* ordered AgAlSTe0.5Se0.5 (space group P1): DFT-HSE06 calculated band gap 2.46 eV
* Ga2InP3 (space group I-4m2), -2.4% biaxial strain in the (001) plane: DFT-HSE06 calculated band gap 2.04 eV
* ordered AlP0.4As0.6 (space group Imm2): DFT-r2SCAN calculated band gap 1.76 eV
* BiSrKBr6 (space group P312): DFT-r2SCAN calculated band gap 4.00 eV
* CdFe2SiP (space group I4mm): vdW-DF-cx calculated band gap 0.00 eV
* lithium tetraiodoaluminate (LiAlI4) (space group I-4): DFT-r2SCAN calculated band gap 4.18 eV
* InSrCsCl6 (space group P312): DFT-PBEsol calculated band gap 3.84 eV
* Ga2Ru (space group Fddd), +1.5% biaxial strain in the (001) plane: DFT-HSE06 calculated band gap 0.69 eV; vs experimental value: unstrained Ga2Ru (Fddd): band gap 0.42 eV